Computed values

With r2SCAN meta-GGA, we obtain for ScCoPt2 intermetallic [I4/mmm] a computed band gap of 0.00 eV.